Calculated properties

ordered In0.5Ga0.5Sb (P3m1, #156) | PET-OMAD-S (machine-learned potential) | mean atomic volume 32 Å³/atom
In3AsSb2 (Imm2, #44) | PBEsol | mean atomic volume 32 Å³/atom
ordered AlAs0.75P0.25 (P-43m, #215) | GFN1-xTB (tight binding) | mean atomic volume 22 Å³/atom
Sc6AlN7 (C2/m, #12) | SevenNet-l3i5 (machine-learned potential) | mean atomic volume 11 Å³/atom